DFT results

[r²SCAN] Ti8Ta24CuHg7 [P4mm]: net magnetization = 0.0 Bohr magnetons per atom
[r²SCAN] Al3BC [#185]: formation energy with respect to competing phases = -77 meV per atom
[HSE] Ru11BrClO47 [#1]: calculated E_gap = 2.7 eV
[r²SCAN] HfFeP [#62]: net magnetization = 0.0 Bohr magnetons per atom
[r2SCAN+rVV10] Al4Sb2Te2Se [#8]: formation energy per atom = -0.5 eV atom⁻¹
[r²SCAN] TiSn3 [#136], (101) facet: r2SCAN energy change on adsorption of NH3 without dissociation = -1.19 eV
[r2SCAN+rVV10] Ga2Al7As9 [#157]: V/N = 23 A^3/atom
[r²SCAN] Ru3Ta7O20 [#65]: net magnetization = 0.0 Bohr magnetons per atom
[r²SCAN] HfZrTiN3 [#151]: compression modulus = 250 GPa
[a learned potential, on a structure that the potential relaxed and DFT didn't] Ti3W2N6 [#186]: MLIP-relaxed volume (no DFT relaxation) = 10.06 A^3/atom, formation energy from a machine-learning potential on its own relaxed structure without DFT relaxation = -0.936 eV atom⁻¹, energy relative to competing phases from a machine-learning potential, on a geometry optimized with the potential but not with DFT = 214 meV per atom
[r²SCAN] Li7Cu(SO4)4·4H2O [#1]: V/N = 10 A^3/atom
[HSE] CaCoAlO4 [#62]: calculated E_gap = 3.9 eV